Computed values

Within HSE06, Si-site vanadium adjacent to an interstitial H atom in 4H-SiC (4H polytype, charge -1, spin 1/2, on the hexagonal site of Si, about Cs symmetry, nucleus: Si with 4 C at 1.87 to 1.92 Å and 1 H at 1.92 Å, 2.98 Å from the atom with the most spin, mean of 2 alike) (remark: a mean over unlike nuclei or directions; the isotropic part lacks core polarization) is found to have a ²⁹Si principal hyperfine coupling constant (smallest in magnitude) of -24.2 MHz, a median-magnitude eigenvalue of A(²⁹Si) of -24.5 MHz and a largest-magnitude principal component of A(²⁹Si) of -28.7 MHz.